Computed values

When TaRu2P [Pnma] is calculated with r2SCAN, the average Bader volume of Ta is 13.0 Å^3, the average Bader volume of Ru is 14.9 Å^3 and the average Bader volume of P is 13.3 Å^3.